DFT results

formula	system	functional	remark	result
Pca2₁ HfO2 with 3.12% Cd on cation sites, compensated by vacancies on 1.56% of O sites	fully relaxed, one Hf31CdO63 SQS, uniform shift-across (SA) switching path through Pbcm, O passing through the cation planes	r²SCAN+rVV10	not checked against measurements	activation barrier for ferroelectric switching 164.5 meV per formula unit; energy difference between the reversed and initial states at fixed dopant positions 0.0 meV per formula unit; Ps = ΔP/2 along the c axis 66.0 μC cm⁻²
polar orthorhombic HfO2 (space group Pca2_1) with 6.25% of the cations replaced by Y and 6.25% by Ta	stress-free, single Hf28Y2Ta2O64 special quasirandom structure, collective polarization reversal through the nonpolar tetragonal intermediate	HSE06 on r²SCAN+rVV10 geometries	not checked against measurements	activation barrier for ferroelectric switching 64.5 meV per formula unit
polar orthorhombic (Pca21) HfO2 with Sn on 3.12% of the cation sites	stress-free cell, one SQS of composition Hf31SnO64, uniform +P to -P reversal, polar ↔ spacer layers	DFT (LDA)	not checked against measurements	activation barrier for ferroelectric switching 122.6 meV per formula unit; energy difference between the reversed and initial states at fixed dopant positions -0.1 meV per formula unit; Ps = ΔP/2 along the c axis 56.2 μC cm⁻²
Pca2₁ Hf0.5Zr0.5O2 with 6.25% Al on cation sites, compensated by vacancies on 1.56% of O sites	(001) film, 0% biaxial strain, Hf15Zr15Al2O63 SQS cell, homogeneous polarization switching with polar and spacer layers interchanged	r²SCAN+rVV10	not checked against measurements	activation barrier for ferroelectric switching 35.8 meV per formula unit; energy difference between the reversed and initial states at fixed dopant positions 22.2 meV per formula unit; Ps = ΔP/2 along the c axis 42.0 μC cm⁻²
Pca2₁ HfO2 with 3.12% Ca on cation sites, compensated by vacancies on 1.56% of O sites	(111) film, -3% biaxial strain, Hf31CaO63 SQS cell, homogeneous polarization switching with polar and spacer layers interchanged	DFT-PBEsol	not checked against measurements	activation barrier for ferroelectric switching 43.2 meV per formula unit; energy difference between the reversed and initial states at fixed dopant positions 33.1 meV per formula unit; Ps = ΔP/2 along the c axis 52.8 μC cm⁻²
polar orthorhombic (Pca21) HfO2 with Sn on 25% of the cation sites	stress-free cell, one SQS of composition Hf24Sn8O64, uniform +P to -P reversal, polar ↔ spacer layers	DFT-PBEsol	not checked against measurements	activation barrier for ferroelectric switching 15.1 meV per formula unit; energy difference between the reversed and initial states at fixed dopant positions -1.3 meV per formula unit; Ps = ΔP/2 along the c axis 42.9 μC cm⁻²
wurtzite AlN alloyed with Zn and Ti at 8.33% and 8.33% of the cation sites, respectively	zero stress, single Al40Zn4Ti4N48 SQS, homogeneous polarization switching via the nonpolar h-BN-like phase	HSE06 on r²SCAN+rVV10 geometries	not checked against measurements	activation barrier for ferroelectric switching 176.7 meV per formula unit
wurtzite GaN with Dy on 33.3% of the cation sites	stress-free, one quasi-random Ga32Dy16N48 cell, uniform polarization reversal through the layered hexagonal structure	DFT (r2SCAN)	not checked against measurements	activation barrier for ferroelectric switching 269.3 meV per formula unit; energy difference between the reversed and initial states at fixed dopant positions 1.3 meV per formula unit; Ps = ΔP/2 along the c axis 107.6 μC cm⁻²
Ga–Sc co-doped polar o-phase Hf0.5Zr0.5O2 (Pca2_1) with Ga on 6.25% and Sc on 6.25% of cation sites, compensated by vacancies on 3.12% of O sites	fully relaxed, one Hf14Zr14Ga2Sc2O62 SQS, uniform shift-across (SA) switching path through Pbcm, O passing through the cation planes	r²SCAN+rVV10	not checked against measurements; a more distorted form of the stress-free polar phase is lower; includes an atom's hop to another site	activation barrier for ferroelectric switching 136.9 meV per formula unit; energy difference between the reversed and initial states at fixed dopant positions 8.8 meV per formula unit; Ps = ΔP/2 along the c axis 73.6 μC cm⁻²
polar orthorhombic (Pca21) HfO2 with Ce on 6.25% of the cation sites	(111) layer under equibiaxial strain of +1%, one Hf30Ce2O64 special quasi-random cell, domain-wall-free switching through Pbcm with oxygen displaced across the cation layers	HSE06 on r²SCAN+rVV10 geometries	not checked against measurements	activation barrier for ferroelectric switching 201.0 meV per formula unit
B-doped wurtzite GaN with B on 25% of cation sites	zero pressure, single Ga36B12N48 SQS realization, lowest switching path found with all atoms free to move independently, 48 f.u.	DFT (r2SCAN)	not checked against measurements	activation barrier for ferroelectric switching 81.8 meV per formula unit
wurtzite GaN with Sc on 37.5% of the cation sites	stress-free, one quasi-random Ga30Sc18N48 cell, uniform polarization reversal through the layered hexagonal structure	HSE06 on r²SCAN+rVV10 geometries	not checked against measurements	activation barrier for ferroelectric switching 176.1 meV per formula unit